Within HSE06 hybrid DFT, Mn on Ga's site next to Sc on Ga's site in wurtzite GaN (P63mc) (charge -1, spin 5/2, about Cs symmetry, nucleus: Mn with 4 N at 2.06 to 2.08 Å, part of the defect and with the most spin) (remark: transition-metal guests' couplings missed their lab check; the orbital term is left out, and may be large) is found to have a ⁵⁵Mn principal hyperfine coupling constant of smallest magnitude of -107 MHz, a ⁵⁵Mn principal hyperfine coupling constant of intermediate magnitude of -107 MHz, an A(⁵⁵Mn) principal value of largest magnitude of -108 MHz and a contact hyperfine coupling of manganese-55 arising from core spin polarization of -224 MHz.